When Ag3SbSe4 (space group Pmn2_1, orthorhombic) is calculated with DFT-HSE06, the formation energy per atom is -0.21 eV per atom.
When Rb2LiPO4 (space group Cmc2_1, orthorhombic) is calculated with r2SCAN+rVV10, the formation energy per atom is -2.50 eV per atom.